## In$_4$Se [I4/m, tetragonal]
r2SCAN+rVV10 results
V/N: 25.4 Å^3/atom

## InGe$_2$Sb [I$\bar{4}$2d, tetragonal]
r2SCAN+rVV10 results
V/N: 28.7 Å^3/atom